DFT results

Formula, Symmetry, Method, Result
RbKIrF₆, "P312, trigonal", DFT-r2SCAN, magnitude of the Ir spin magnetic moment with spin-orbit coupling 0.06 μ_B
AlIrO₄, "I4₁md, tetragonal", DFT-r2SCAN, magnitude of the Ir spin magnetic moment with spin-orbit coupling 0.17 μ_B
Na₃IrCl₇, "Cm, monoclinic", r2SCAN+rVV10, magnitude of the Ir spin magnetic moment with spin-orbit coupling 0.08 μ_B; total spin magnetic moment with spin-orbit coupling 0.16 μB per formula unit
Hg₂IrF₈, "C2/m, monoclinic", DFT-r2SCAN, magnitude of the Ir spin magnetic moment with spin-orbit coupling 0.07 μ_B; total spin magnetic moment with spin-orbit coupling 0.14 μB per formula unit
AgReCl6, C2/m, r2SCAN+rVV10, magnitude of the Re spin magnetic moment with spin-orbit coupling 1.16 μ_B
RbIrO₃, "Cmcm, orthorhombic", DFT-r2SCAN, magnitude of the Ir spin magnetic moment with spin-orbit coupling 0.31 μ_B
LiIrF5, C2/c, DFT-r2SCAN, magnitude of the Ir spin magnetic moment with spin-orbit coupling 0.33 μ_B
Tl3IrF7, Cm, r2SCAN+rVV10, magnitude of the Ir spin magnetic moment with spin-orbit coupling 0.07 μ_B
CaIr(BO3)2, R-3, DFT-r2SCAN, magnitude of the Ir spin magnetic moment with spin-orbit coupling 0.11 μ_B
double perovskite Sr₂CeIrO₆, -, DFT-r2SCAN, magnitude of the Ir spin magnetic moment with spin-orbit coupling 0.12 μ_B; total spin magnetic moment with spin-orbit coupling 0.22 μB per formula unit
NaLiIrF₆, "P3̄1c, trigonal", DFT-r2SCAN, magnitude of the Ir spin magnetic moment with spin-orbit coupling 0.07 μ_B; total spin magnetic moment with spin-orbit coupling 0.14 μB per formula unit
YAlIrO₆, "P3̄1c, trigonal", DFT-r2SCAN, magnitude of the Ir spin magnetic moment with spin-orbit coupling 1.04 μ_B; magnitude of the O spin magnetic moment with spin-orbit coupling 0.15 μ_B
Sr₂Ir₃O₉, "I23, cubic", DFT-r2SCAN, magnitude of the Ir spin magnetic moment with spin-orbit coupling 0.20 μ_B; total spin magnetic moment with spin-orbit coupling 1.24 μB per formula unit
Na2CeNp2S6, C2/m, r2SCAN+rVV10, magnitude of the Ce spin magnetic moment with spin-orbit coupling 0.64 μ_B; magnitude of the Np spin magnetic moment with spin-orbit coupling 3.28 μ_B; total spin magnetic moment with spin-orbit coupling 7.73 μB per formula unit
AgPuBr₆, "C2/m, monoclinic", r2SCAN+rVV10, magnitude of the Ag spin magnetic moment with spin-orbit coupling 0.27 μ_B
SrIrF₆·2H₂O, "P2₁/c, monoclinic", DFT-r2SCAN, magnitude of the Ir spin magnetic moment with spin-orbit coupling 0.09 μ_B; total spin magnetic moment with spin-orbit coupling 0.15 μB per formula unit
IrCl₆F₂, "P2₁/c, monoclinic", r2SCAN+rVV10, magnitude of the Ir spin magnetic moment with spin-orbit coupling 0.27 μ_B
Ba2TiIrO6, Fm-3m, DFT-r2SCAN, magnitude of the Ir spin magnetic moment with spin-orbit coupling 0.22 μ_B; total spin magnetic moment with spin-orbit coupling 0.48 μB per formula unit
Sr₂La₆Cu₃IrO₁₆, "C2/m, monoclinic", DFT-r2SCAN, magnitude of the Ir spin magnetic moment with spin-orbit coupling 0.35 μ_B; total spin magnetic moment with spin-orbit coupling 1.67 μB per formula unit
SrIrCl₆, "C2/c, monoclinic", r2SCAN+rVV10, magnitude of the Ir spin magnetic moment with spin-orbit coupling 0.05 μ_B; total spin magnetic moment with spin-orbit coupling 0.11 μB per formula unit
Li₂AgIrF₈, "Cmmm, orthorhombic", DFT-r2SCAN, magnitude of the Ir spin magnetic moment with spin-orbit coupling 0.28 μ_B
Sr2CrNpO6, I4/m, r2SCAN+U, magnitude of the Cr spin magnetic moment with spin-orbit coupling 2.41 μ_B; magnitude of the Np spin magnetic moment with spin-orbit coupling 1.61 μ_B
Li₂UBr₆, "P3̄1c, trigonal", r2SCAN+rVV10, magnitude of the U spin magnetic moment with spin-orbit coupling 1.84 μ_B; total spin magnetic moment with spin-orbit coupling 1.90 μB per formula unit
CaSnIrO₆, "P3̄1c, trigonal", DFT-r2SCAN, magnitude of the Ir spin magnetic moment with spin-orbit coupling 1.04 μ_B; magnitude of the O spin magnetic moment with spin-orbit coupling 0.16 μ_B
Li₄GeIrO₆, "C2, monoclinic", DFT-r2SCAN, magnitude of the Ir spin magnetic moment with spin-orbit coupling 0.19 μ_B
TiV₆Sn₆, "P6/mmm, hexagonal", DFT-r2SCAN, magnitude of the Ti spin magnetic moment with spin-orbit coupling 0.66 μ_B; total spin magnetic moment with spin-orbit coupling 0.40 μB per formula unit
Sr6TiIr2O12, C2/m, DFT-r2SCAN, magnitude of the Ir spin magnetic moment with spin-orbit coupling 0.28 μ_B
Ra₂AmTaO₆, "R3̄, rhombohedral", DFT-r2SCAN, magnitude of the Am spin magnetic moment with spin-orbit coupling 5.17 μ_B; total spin magnetic moment with spin-orbit coupling 5.82 μB per formula unit
CdIrTeO6, P-31c, DFT-r2SCAN, magnitude of the Ir spin magnetic moment with spin-orbit coupling 0.29 μ_B; total spin magnetic moment with spin-orbit coupling 0.64 μB per formula unit
Nb₂Mn₃Ir, "C2, monoclinic", DFT-r2SCAN, magnitude of the Mn spin magnetic moment with spin-orbit coupling 3.06 μ_B
MgIrF₆, "P312, trigonal", DFT-r2SCAN, magnitude of the Ir spin magnetic moment with spin-orbit coupling 0.07 μ_B
Pt₂IrO₆, "C2/m, monoclinic", r2SCAN+rVV10, magnitude of the Ir spin magnetic moment with spin-orbit coupling 0.24 μ_B